Computed values

## ZnEt2 adsorbed on bare anatase TiO2(001), coverage 0.78 per nm², reacted: split into ZnC2H5 (on O and Ti) and C2H5 (on Ti), 1 Zn-C bond opened
HSE06-D3//r²SCAN+rVV10 results
remark: not checked against measurements; the real surface's reconstruction is left out; the surface is metastable, as it has a lower form; other products may be lower
reactive chemisorption energy, gas-phase reference (negative = exothermic): -2.51 eV

## trifluoroacetylacetone (enol) adsorbed on Si(111), with one H on each top Si atom, coverage 0.87 per nm², reacted: C5H6O2F3 (with H from the surface, on Si), 1 O-H bond opened and 1 O-H bond formed
r²SCAN+rVV10 results
remark: not checked against measurements; other products may be lower
reactive chemisorption energy, gas-phase reference (negative = exothermic): -1.39 eV

## H2/r-SnO2(110) (clean), coverage 0.78 per nm², reacted: split into H (on O) and H (on Sn), 1 H-H bond opened
HSE06-D3//r²SCAN+rVV10 results
remark: depends on the slab's thickness; other products may be lower
reactive chemisorption energy, gas-phase reference (negative = exothermic): -1.45 eV

## atomic N on α-cristobalite SiO2(101), OCH3 coverage 4.9 nm⁻², coverage 0.61 per nm², reacted: NH2 (with H2 from the surface, on C)
rev-vdW-DF2//r²SCAN+rVV10 results
remark: not checked against measurements; other products may be lower
reactive chemisorption energy, gas-phase reference (negative = exothermic): -3.62 eV